[r2SCAN meta-GGA] monoclinic SnZnPbMgTe4 [P2/m]: density = 6.588 g/cm³, mean distance to the nearest neighbour = 3.005 Å, lattice constant a = 7.544 Å, lattice constant b = 4.324 Å, lattice constant c = 7.585 Å, β of the conventional cell = 109.4 °
[r2SCAN meta-GGA] tetragonal Ni2PtCo5 [I4/mmm]: density = 11.04 g/cm³, mean distance to the nearest neighbour = 2.507 Å, lattice constant a = 5.015 Å, lattice constant c = 7.261 Å, mean distance from Co to its 12 nearest neighbours = 2.527 Å, mean distance from Pt to its 12 nearest neighbours = 2.527 Å
[r2SCAN meta-GGA] Ta2NbB6 [P6/mmm]: resistivity at 300 K = 12.6 μΩ cm
[PET-OMAD-S (machine-learned potential)] orthorhombic AlGaCuTi [Pmmm]: volume = 14.1 Å³ per atom